| Formula | Symmetry | Functional | Computed band gap [eV] |
|---|---|---|---|
| Y2Sc2Ge2C | I4/mmm | GGA-PBEsol | 0.00 |